At the LAK on r2SCAN geometries level, an O atom (bonded to 1 Ga and 2 Zn at 1.80 to 1.94 Å) in amorphous In-Ga-Zn oxide (In:Ga:Zn = 1:1:2) (defect-free, quenched sample 1) (remark: such values missed their lab check; a learned potential made the glass) shows a NQCC C_Q for ¹⁷O of 4.15 MHz.